First-principles data

* Ba2BeUS5 (No. 36): r²SCAN+rVV10 computed Eg (direct) 0.68 eV, computed E_gap with SO coupling 0.40 eV
* Sr4MgRh3O12 (Im-3m): r²SCAN net magnetic moment μ 0.31 μ_B/atom